crystal & case & method & remark & quadrupole coupling C_Q of ¹¹⁵In [MHz] & field-gradient asymmetry η \\
\hline
low-density amorphous structure of InGaZnO$_{4}$ at 5.24 grams per cubic centimetre & In atom (neighbours O at 2.06, 2.10, 2.18, 2.50 and 2.52 Å; H at 1.79 Å; nearest metal Zn at 3.16 Å; 1.79 Å from the defect) at interstitial H (charge -1; as H on metal; nearest metals In at 1.8 Å, In at 1.9 Å, Zn at 2.6 Å, Ga at 2.8 Å and In at 3.4 Å) & HSE06 on r²SCAN geometries & such values missed their lab check, which had only other elements; a learned potential made the glass; usually not the lowest form at this charge; includes a lasting rearrangement of the glass & -284 & 0.77 \\